According to r2SCAN+rVV10, the band of the antisymmetric deformation of CH3 bonded to N (mixed with the scissor of CH2 bonded to C and N; antisymmetric deformation of CH3 bonded to C; the higher in wavenumber of 2 such; 7 modes per cell) at the reacting site after the step Hf(NEtMe)4 → Hf(NEtMe)3* + NEtMe* on bare (0001) facet of β-phase Si3N4 (lateral cell size 1.5 nm²) (remark: such values missed their lab check in r2SCAN+rVV10; the product may have lower forms) has an intensity-weighted band centre (harmonic) of 1503 cm⁻¹ and a harmonic vibrational frequency upon H-to-D isotopic substitution of 1069 cm⁻¹.
According to RPBE//rev-vdW-DF2, the reaction HF* + O* → OH* + F* on Mo(111) (remark: not checked against measurements) has a reaction energy E_rxn, non-interacting separate adsorbates of -1.15 eV.
According to r²SCAN, a Zn atom (bonded to 4 O; 2.62 Å from the defect) at an O vacancy (charge +2; the missing O was bonded to 1 In, 1 Ga and 2 Zn; nearest metals Zn at 2.4 Å, In at 2.4 Å, Zn at 2.6 Å, Ga at 2.8 Å and Ga at 3.6 Å) in amorphous In-Ga-Zn oxide (In:Ga:Zn = 1:1:2) (remark: not checked against measurements; a learned potential made the glass; includes a lasting rearrangement of the glass; without the cell's charged background, about 0.2 eV higher per unit of positive charge; with the core hole its sign may differ) has an initial-state contribution to the Zn 1s binding energy shift from the average over Zn atoms in the defect-free film of 0.88 eV and an initial-state zinc 1s core-electron binding energy minus that of the same atom without the defect of 0.80 eV.
At the r2SCAN ΔSCF on r2SCAN+rVV10 geometries level, an F atom (bonded to 2 Al of the surface) of reacted SnF4 (split into F3HOSn (with OH from the slab, on O) and F (on Al)) on hydroxylated α-Al2O3(0001) slab carrying 15.3 bridging OH groups per square nanometer of surface (surface coverage 0.73 nm⁻²) (remark: not checked against measurements; other products may be lower) shows a F 1s XPS chemical shift referenced to the F atom bonded to Sn in the free SnF4 molecule of -3.42 eV, an initial-state contribution to the F 1s core-level shift relative to F bonded to Sn in gas-phase SnF4 of -2.56 eV and a final-state effect on the F 1s core-electron binding energy shift from F bonded to Sn in gaseous SnF4 of -0.86 eV.
At the transition-state theory on r2SCAN+rVV10 level, NH3 adsorbed on a full inhibitor layer of acetic acid (bound by AcOH + OH* → C2H3O2* + H2O; 3.4 per nm²) on amorphous SiO2 with 4.1 OH/nm² (lateral cell area: 1.45 nm²) (remark: this method missed its lab check on layers' densities and losses; one patch of a glass that a learned potential made; the slab has a lower form) shows an Arrhenius activation energy of molecular desorption at 250 °C of 0.43 eV, a log10 A (s⁻¹), molecular desorption, 250 °C of 15.6, a decadic logarithm of the molecular desorption rate constant in s⁻¹ at 150 °C of 10.4, a decadic logarithm of the molecular desorption rate constant in s⁻¹ at 250 °C of 11.4, a decadic logarithm of the molecular desorption rate constant in s⁻¹ at 350 °C of 12.1 and a decadic logarithm of the molecular desorption rate constant in s⁻¹ at 450 °C of 12.6.
According to HSE, the gallium vacancy (VGa) in β-Ga2O3 (No. 12) (charge +2, spin 3/2, on the Ga site with 4 O at a mean 1.84 Å, about C1 symmetry, nucleus: Ga with 4 O at 1.83 to 1.87 Å, 6.17 Å from the atom with the most spin, mean of 2 alike) (remark: a lower, rearranged state exists; the state is in doubt; the ground state is unsure) has a ⁶⁹Ga quadrupole coupling constant of -22.4 MHz, an EFG asymmetry parameter η of 0.45, a N↑ − N↓ in the atom's Voronoi cell of -0.005 electrons, a s-orbital spin population in the atom's PAW sphere of -0.003 electrons, a p contribution to the site's PAW-sphere spin magnetisation of -0.006 electrons and a d-orbital spin population in the atom's PAW sphere of 0.003 electrons.
At the BEEF-vdW on rescaled rev-vdW-DF2 geometries level, outward migration of nitrogen at Al(111) (2.0 N atoms/nm², from the most stable subsurface site within 2.15 Å of the surface to the most stable surface site) (remark: a lower route may have been missed) shows a ZPE-uncorrected overall barrier of 1.03 eV.
According to rev-vdW-DF2 on r2SCAN+rVV10 geometries, the reaction Si-N + HF → Si-F + H-N of one molecule with one Si-N bond in amorphous Si4O5N2 (mean over 3 typical bonds) (remark: the same calculation in r2SCAN+rVV10 missed its lab check on reaction energies; a learned potential made the glass; at some sites the attacked bond doesn't fully break) has an E(product) − E(empty glass) − E(free molecule) of 0.22 eV.
At the HSE06-D3//r2SCAN+rVV10 level, AlEt3 adsorbed on fluorinated monoclinic ZrO2(-111), with 18.0 F per nm² (molecularly adsorbed at 0.75 per nm²) (remark: not checked against measurements; partly dissociated, with a bond stretched by over 18%; counts from the monomer, though the vapour can be largely dimers; the surface is metastable, as it has a lower form; a bond of the surface opens) shows an energy of adsorption, negative when adsorption is favorable of -1.40 eV.
According to r²SCAN, the nitrogen–niobium complex (NS–NbMo) in molybdenite (MoS2) (No. 194) (2H polytype, at the measured lattice, charge 0, Cs symmetry, local vibrational mode: the 4th highest of 4, mostly of atoms other than the defect's N, in a phonon gap) (remark: its lab check passed, but had no case like this) has a harmonic frequency of 259 cm⁻¹ and a harmonic vibrational frequency with the defect's ¹⁴N replaced by ¹⁵N of 259 cm⁻¹.
According to ωB97M-V/SMD//B3LYP-D4 with 12 explicit outer waters, the aqueous [Ru(H2PO4)2(H2O)4]⁺ ion (octahedral, doublet, ligand bound by 2 phosphoryl O, protonated at phosphoryl O ×4; ligand, in any protonation state: phosphate) has a Σq_IAO(outer H2O) of 0.63 e.
According to ωB97M-V/SMD//B3LYP-D4 with 12 explicit outer waters, aqueous-phase [Ba(HPO4)(H2O)7] (square antiprismatic, singlet, ligand bound by 1 phosphoryl O, protonated at phosphoryl O; ligand, in any protonation state: phosphate) has a Σq_IAO(outer H2O) of 0.00 e.
According to r2SCAN+rVV10, the reaction O-H* + HfCp2Me2 → O-Hf(C5H5)2Me* + CH4 (HfCp2Me2 = bis(cyclopentadienyl)dimethylhafnium) on amorphous Ta2O5 with 4.7 OH/nm² (lateral cell area: 1.27 nm²) (remark: this method missed its lab check on barriers; one patch of a glass that a learned potential made; the saddle covers only part of the step; the slab has a lower form) has a transition-state energy relative to the adsorbed state of 0.43 eV and an apparent barrier (transition state vs. separated reactants) of -0.95 eV.
According to a collision-limit estimate on ωB97M-V//PBE0-D3(BJ) with Lindemann falloff, the gas-phase reaction BH2F → BHF + H (remark: not checked against measurements) has a log10 of an upper bound on the rate constant in s⁻¹ at 300 °C, in 100 Pa of N2 of -28.3.
According to DD-PBE0, interstitial oxygen in amorphous indium zinc oxide (In:Zn = 1:5) (at a site where it rests at charge 0 as a peroxide ion, with O bonded to Zn at 2.05 Å, In at 2.39 Å, and O bonded to Zn at 2.03 Å, Zn at 2.22 Å, Fermi level at the conduction band minimum, against ½O2) (remark: a learned potential made the glass; not checked against measurements, and a related check on crystals missed; one site in one model) has an E^f (q = 0) of 0.42 eV and an E^f (q = -2) of -1.03 eV.
According to r²SCAN, V_O defect in the interface region of a-HfO2 on a-In3GaZn2O8 (z = 6.4 Å into a-In3GaZn2O8 (z = 0 at interface 1), bonding neighbors: 1 Ga, 2 In, 1 Zn) (remark: one site in one model; not converged with the cell's size; a lower structure may be missing; the same calculation in HSE06 missed its lab check) has an effective correlation energy U_eff at charge state +1 of -1.56 eV.
At the PBEsol on r2SCAN geometries level, an interstitial Li solute atom in hydrogenated amorphous silicon carbonitride SiCN:H (21% H) (EF = E_CBM − Eg/2) (remark: not checked against measurements; the glass is a bond-switching model; no lower charge was tried; the guest binds to a flaw of the glass in some cells) shows a stable charge state q of 1 e.
According to HSE06 (relaxed in HSE06), a substitutional fluorine impurity (F_O) in amorphous In-Ga-Zn-O of composition In:Ga:Zn = 1:2:1 (EF = EC, μ = ½E(F2) and ½E(O2), site with original d(O–Ga) = 1.83 Å, d(O–In) = 2.06 Å, d(O–Zn) = 2.19 Å) (remark: a learned potential made the glass; not checked against measurements; one site in one model; may include the glass's own relaxation) has an E^f (q = +1) of -1.19 eV.
According to r²SCAN, an O atom (bonded to 2 In and 2 Zn; to 2 In and 1 Zn without the defect; 3.44 Å from the defect) at an O vacancy holding one H (charge +1; as H on metal; the missing O was bonded to 3 In and 1 Zn; nearest metals In at 2.0 Å, In at 2.3 Å, In at 2.5 Å, Zn at 2.6 Å and Zn at 2.6 Å) in a-InZnO (In:Zn = 1:1) (remark: not checked against measurements; a learned potential made the glass; without the cell's charged background, about 0.2 eV higher per unit of positive charge; with the core hole its sign may differ) has an initial-state contribution to the O 1s binding energy shift from the average over O atoms in the defect-free film of 0.02 eV and an initial-state oxygen 1s core-electron binding energy minus that of the same atom without the defect of 0.42 eV.
At the r2SCAN+rVV10 level, HfCl4 adsorbed on a full inhibitor layer of butylphosphonic acid (bound by BuPO3H2 → PC4H10O3* + ½ H2; 5.4 per nm²), less one molecule per cell, on clean (110) surface of tungsten (lateral cell area: 1.48 nm²) (remark: not checked against measurements; the adsorbed precursor has a lower state, perhaps behind a barrier; the reference layer relaxed to a lower form) shows a molecular ΔE_ads (negative for binding) of -0.53 eV.
At the LAK + Boltzmann transport with a constant mean free path level, pyrite-type NiAs2 (Pa-3) (r2SCAN structure) (remark: the same calculation in r2SCAN missed its lab check) shows an ordinary Hall coefficient for ωcτ ≪ 1 at 295 K (RH < 0 for electrons) of 34.6 ×10⁻¹⁰ m³/C.
At the r2SCAN+rVV10 level, the etch step (*Ge)(*Si)GeCl2 + HCl(g) → (*Si)GeCl3 + *GeH (HCl breaking the Ge-Ge back bond; once the site has reacted with 1 HCl) on Si0.5Ge0.5(100)-(2×1), with one Cl on each dimer atom (at the Ge that starts bonded to Cl at 2.17, Cl at 2.18, Si at 2.41 and Ge at 2.45 Å, whose 2.45 Å bond breaks, 1.22 nm² cell) (remark: includes the strain of a crowded layer; one random arrangement of the alloy) shows a product Ge-Cl bond length (new bond) of 2.16 Å and a product Ge-H bond length (new bond) of 1.53 Å.
At the optB88-vdW//r2SCAN+rVV10 level, the reaction O-[C5H13O2Si]* + MoO2Cl2 → O-MoO2Cl* + [C5H13O2Si]Cl at a full inhibitor layer of trimethoxy(propyl)silane (bound by Si(nPr)(OMe)3 + H* → SiC5H13O2* + CH4O; 1.8 per nm²) on TiN(111), with a full layer of O in the places of the next N, and H on one O in three (1.62 nm² cell) (remark: not checked against measurements; a surface atom is drawn up, over an unknown barrier; other bonds change too) shows a ΔE, separated reactants → adsorbed products of 0.12 eV and an E(separated products) − E(separated reactants) of 1.02 eV.
At the GGA-PBEsol level, rock salt GaN with Be on 4.17% of the cation sites and O on 4.17% of the anion sites (stress-free, one quasi-random Ga46Be2N46O2 cell) (remark: the same calculation in HSE06 missed its lab check) shows a computed electronic band gap (counting any defect levels) of 0.70 eV.